{"formula": "In2CrAlO6", "sg": "R3, no. 146", "case": "point defect F_O (site 2 of 2), with 16.7% fluorine", "xc": "DFT-PBEsol", "remark": "doubtful: the moment doesn't fit the electron count, so bands are partly filled on this k-mesh", "net spin moment of the cell [μB]": 3.751, "largest spin moment on one atom [μB]": 2.955}
{"formula": "WNi5PtCu5", "sg": "Cm", "xc": "DFT-PBEsol", "formation energy [eV per atom]": -0.04}